First-principles data

[r2SCAN] In₃GaN₂As₂ (space group Cm): lowest zone-center optical phonon frequency (negative if imaginary) = 48.80 cm^-1
[HSE06] W-Mo-Ir-Cu compound WMoIrCu (space group Pmmm): lowest zone-center optical phonon frequency (negative if imaginary) = 116.7 cm^-1
[PET-OMAD-S (machine-learned potential)] In4GaAs4Sb (space group I-4m2), +1.5% biaxial strain in the (001) plane, other dimensions held: lowest zone-center optical phonon frequency (negative if imaginary) = 38.86 cm^-1
[r2SCAN] rhenium aluminum germanide (Re₆AlGe) (space group Pm3̄): lowest zone-center optical phonon frequency (negative if imaginary) = 41.44 cm^-1
[HSE06] hafnium ruthenium boride (HfRu₂B₂) (space group I4/mmm), at 12 GPa: lowest zone-center optical phonon frequency (negative if imaginary) = 135.2 cm^-1
[r2SCAN+rVV10] yttrium aluminum indium bromide (Y₂AlInBr₈) (space group P1̄): lowest zone-center optical phonon frequency (negative if imaginary) = -62.75 cm^-1
[r2SCAN] MoP (space group P-6m2), +0.75% shear strain between [11-20] and [1-100]: lowest zone-center optical phonon frequency (negative if imaginary) = 397.3 cm^-1, dimensionless electron–phonon coupling λ_el-ph = 0.281, 300 K electron mean free path = 10.62 nm
[PBEsol] cesium cadmium hydride (Cs₂CdH₄) (space group I4/mmm): lowest zone-center optical phonon frequency (negative if imaginary) = 37.94 cm^-1, mean electronic dielectric constant ε_∞ = 4.880, static refractive index n(0) averaged over directions = 2.209, optical birefringence (extraordinary minus ordinary) = -0.231